Q: What does r2SCAN0 give for the strontium hafnium oxide Sr2HfO4 (P4_2/ncm, tetragonal)?
A: The calculated energy gap is 6.59 eV.